Within HISS, the (10-11) surface of Co2AgSn4 [R-3m] (7.1 Å film) is found to have a density of states within about 0.2 eV of the Fermi level of 0.441 states/eV per atom.
Within TM, CaYAuGe [F-43m] is found to have a density of states within about 0.4 eV of the Fermi level of 0.361 states/eV per atom.
Within HSE06, TiAgCuAl [P4mm] is found to have a calculated band gap of 0.00 eV.
Rb substituting for Ba (site 1 of 2) in BaAlGe [P63/mmc] (1 in 16) was studied in HSE06 (remark: doubtful: it includes the strain energy of another functional's geometry), where its substitution energy equals 1.54 eV.